DFT results

Compound; Symmetry; System; Method; Density of states within about 0.4 eV of the Fermi level [states/eV per atom]
CoSi4; P3121, #152; Sn dopant on a Si site (site 2 of 3), on 1 of 24 sublattice sites; HISS; 0.149